Simulation summary

According to r2SCAN with spin–orbit coupling, mobile electrons in Ce1 Hf7 O16 [P1̄] (remark: The electrons are so heavy that they may hop rather than move in bands, which the calculation assumes) has a Seebeck coefficient at 300 K (doping 1e+18 per cm³) of -746 μV/K, a Seebeck coefficient at 300 K (doping 1e+19 per cm³) of -548 μV/K, a Seebeck coefficient at 300 K (doping 1e+20 per cm³) of -348 μV/K and a Seebeck coefficient at 300 K (doping 1e+21 per cm³) of -140 μV/K.
According to HSE06 with spin–orbit coupling, mobile electrons in shannonite (Pb₂O(CO₃)) has a Seebeck coefficient at 300 K (doping 1e+18 per cm³) of -587 μV/K, a Seebeck coefficient at 300 K (doping 1e+19 per cm³) of -390 μV/K, a Seebeck coefficient at 300 K (doping 1e+20 per cm³) of -208 μV/K and a Seebeck coefficient at 300 K (doping 1e+21 per cm³) of -78 μV/K.